| Crystal | Symmetry | System | Method | Remark | net spin moment [μB per atom] |
|---|---|---|---|---|---|
| manganese selenide (MnSe) | P6_3/mmc | - | DFT (PBEsol) | not the ground state | 1.87 |
| layered LiCrO2 | R-3m | - | SCAN | not the ground state | 0.75 |
| barium calcium vanadium oxide (BaCaV2O7) | Immm | - | PBE+U | - | 0.00 |
| intermetallic VFe2Sn | I4/mmm | (100) biaxial strain, ε = +1% | DFT (PBE) | - | 0.00 |
| iron nickel boride (Fe3NiB4) | Cm | uniaxial strain ε = +1% along [100] | DFT (PBEsol) | - | 0.23 |
| intermetallic CdMnBi2 | P4/nmm | - | DFT (PBEsol) | not the ground state | 0.87 |
| chromium niobium sulfide (CrNbS4) | Cmmm | (001) biaxial strain, ε = -1.5% | DFT-LDA | - | 0.38 |
| intermetallic CeRhIn5 | P4/mmm | (001) biaxial strain, ε = -3.6% | DFT (PBEsol) | - | 0.11 |
| Mn4Sb3As | P-6m2 | - | DFT (PBE) | - | 1.56 |
| B4 C1 Co10 Te1 | I422 | -3% biaxial strain in (001), no Poisson relaxation | DFT (PBE) | - | 0.13 |
| Fe1 S2 Se1 Ti2 | C2 | - | r2SCAN meta-GGA | - | 0.00 |
| cobalt nickel oxide (CoNi6O8) | I4/mmm | - | PBE+U | - | 0.00 |
| manganese hafnium oxide (MnHfO3) | R-3 | - | DFT (PBEsol) | - | 0.00 |
| MnSiN2 | Pna21 | +1.2% biaxial strain in the (001) plane | DFT (PBEsol) | - | 0.00 |
| intermetallic Co3NiCu3Hg | P-6m2 | - | DFT (PBEsol) | - | 0.62 |
| calcium titanium chromium oxide (Ca2TiCrO6) | P4/mmm | - | DFT (PBEsol) | - | 0.20 |
| intermetallic FeCo3Ni | Cm | (001) biaxial strain, ε = -2.25% | DFT (PBEsol) | - | 1.57 |
| Co6 Ge5 Si1 Ti1 | P6mm | +1.5% [0001] uniaxial strain, lateral dimensions fixed | DFT (PBE) | - | 0.04 |
| intermetallic Fe3Co4Pt | Cmmm | uniaxial strain ε = +1.2% along [001] | DFT (PBEsol) | - | 1.90 |
| vanadium tin sulfide (VSn3S8) | - | free-standing 2D crystal, biaxially strained in plane by +1.5% | RPBE | doubtful: the cells may be in different spin or electronic states, so their differences needn't come from the stated change | 0.08 |
| cubic double perovskite Ba2CaOsO6 | - | (111) biaxial strain, ε = +1% | WC | not the ground state | 0.16 |
| intermetallic Gd6Ru2Ga | Immm | - | PBE+U | - | 4.89 |
| Ge2Mn2O5 | P-3m1 | - | MS2 | - | 0.63 |
| intermetallic MgMn6Sn6 | P6/mmm | - | DFT (PBE) | - | 1.08 |